Simulation summary

We ran Meep, on r²SCAN with the gap of HSE06 on In(SeO3)(OH) (P-1, #2) and found that its efficiency of one zone of a flat lens at a wavelength of 633 nm is 17 %. We ran Meep, on r²SCAN with the gap of HSE06 on BiGaTeO6 (P-31c) and found that its efficiency of one zone of a flat lens at a wavelength of 633 nm is 34.3 %.